Within DFT-r2SCAN, the (110) surface of Sc5ZrIn4 in P4/mmm, #123 (slab thickness = 4.6 Å) is found to have a mean nearest-neighbor separation of 3.016 Å, a height difference between the highest and lowest nuclei in the film of 2.554 Å and a minimum distance between any two atoms of 2.934 Å.

The (010) surface of BaAg2AlSe4 in I222 (10.7 Å film) was studied in DFT-r2SCAN, where its mean nearest-neighbor separation equals 2.546 Å, its height difference between the highest and lowest nuclei in the film equals 10.04 Å and its minimum distance between any two atoms equals 2.370 Å.